Simulation summary

| Compound | Symmetry | System | Theory | Remark | Result |
|---|---|---|---|---|---|
| HfTi<sub>4</sub>C<sub>2</sub>N<sub>3</sub> | R3m, rhombohedral | Sn<sub>Ti</sub> center (site 3 of 4), substitution level 1/16 | SOGGA | - | density of states within about 0.4 eV of the Fermi energy 0.333 states/eV per atom |
| YHfIr<sub>2</sub> | P4/mmm, tetragonal | Nb<sub>Hf</sub> center, substitution level 1/8 | DFT (r2SCAN) | - | substitution energy 1.55 eV |
| AsNbO<sub>4</sub> | Pc, monoclinic | V<sub>O</sub><sup>0</sup> center (site 1 of 4), calculated in a cell of 24 atoms | DD-r2SCANH | - | calculated max. energy gap near E<sub>F</sub> 2.381 eV; calculated E<sub>gap</sub> (HOMO-LUMO) 2.381 eV |
| LaY<sub>2</sub>ScO<sub>6</sub>(010) slab | Cm, monoclinic | 3.7 Å thick film | vdW-DF-C09 | doubtful: it includes the strain energy of another functional's geometry | surface energy γ 1.24 J m⁻² |
| HfTiGe<sub>2</sub>O<sub>8</sub> | Imm2, orthorhombic | V<sub>O</sub><sup>0</sup> center (site 2 of 4), calculated in a cell of 24 atoms | DFT-PBEsol | - | calculated max. energy gap near E<sub>F</sub> 0.846 eV; calculated E<sub>gap</sub> (HOMO-LUMO) 0.846 eV |
| Ra<sub>2</sub>AuO<sub>3</sub>(001) slab | Immm, orthorhombic | 13.4 Å thick film | hybrid DFT (HSE06) | - | calculated band gap E<sub>g</sub> 0.00 eV |
| CuZn8 | I4/mmm | - | MS-PBEl | - | density of states within about 0.4 eV of the Fermi energy 0.303 states/eV per atom |
| LaRuCoB<sub>2</sub>(100) slab | I-4m2, tetragonal | 7.5 Å thick film | r2SCAN+rVV10 | - | surface energy γ 2.45 J m⁻² |